[PET-MAD-S 1.6 (machine-learned potential)] AgSbF6 (space group R-3), at 6 GPa (remark: without LO-TO splitting): top zone-centre optical mode = 656 1/cm
[BEEF-vdW] NbPd2 (space group Cmcm), on the lattice of NbNi2: near-Fermi-level density of states (DOS, window half-width ≈ 0.2 eV) = 0.708 states/eV per atom
[rev-vdW-DF2] Y2PdTe (space group R3m): calculated energy band gap = 0.0 eV
[HSE] CuBC4N4 (space group P-43m), -2.4% biaxial strain in the (001) plane, other dimensions held: calculated energy band gap = 4.9 eV
[r²SCAN] ordered Na0.5Li0.5SnI3 (space group R3): lowest ω_opt(Γ) (< 0 if imaginary) = 31.79 1/cm, mean high-frequency relative permittivity = 5.426, n_∞ (orientational average) = 2.329
[HSE06+D3(BJ)] Nb3SeS8 (space group C2/m): near-Fermi-level density of states (DOS, window half-width ≈ 0.4 eV) = 0.395 states/eV per atom
[r²SCAN] scheelite-type BaWO4 (space group I41/a): heat of formation = -2.9 eV per atom [expt.: formation enthalpy -407 kcal/mol (298 K)]
[MACE-MPA-0 (machine-learned potential)] Lu2S2Te (space group Immm): lowest ω_opt(Γ) (< 0 if imaginary) = 17.14 1/cm
[DFT-LDA] TaVIr6Al4 (space group I4/mmm), +2.4% uniaxial strain along [001], other dimensions held: near-Fermi-level density of states (DOS, window half-width ≈ 0.4 eV) = 0.392 states/eV per atom
[r²SCAN] TaNiGa (space group F-43m), +2% biaxial strain in the (001) plane: energy difference ΔE with respect to the unstrained lattice = 12.28 meV per atom, direction-averaged in-plane stress σ_ip (positive for tension) = 6.220 GPa
[PBEsol+DMFT] RuAl2 (space group I4/mmm), +0.75% uniaxial strain along [001]: max. long-lived d moment (PM state) = 0.000 μB, largest instantaneous d-electron local moment = 1.383 μB, m*/m_band = 1.089
[GGA-PBEsol] RbCrS2 (space group R3m): largest local magnetic moment (spin contribution) = 2.846 μB
[GGA-PBEsol] ScPb2TaO6 (space group Amm2): V/N = 14 Å^3/atom
[TPSS] WSn (space group P6/mmm): heat of formation = 0.4 eV per atom
[DFT-LDA] CuAl2Se3I (space group Cm): lowest ω_opt(Γ) (< 0 if imaginary) = 39.56 1/cm
[HSE12s] Cu2Zn4AlSi (space group P-6m2): calculated energy band gap = 0.0 eV